DFT (r2SCAN) predicts that Nb4CuGaC2 (P-6m2) has a quadrupole coupling size (Ga) of 58.8 MHz, a highest NQR line (Ga) of 29.4 MHz and a field gradient Vzz (C) of -0.01 ×10²¹ V/m². DFT (r2SCAN) gives BaAl2Ge2O8 (P21/c, no. 14) a formation energy of -2.69 eV per atom.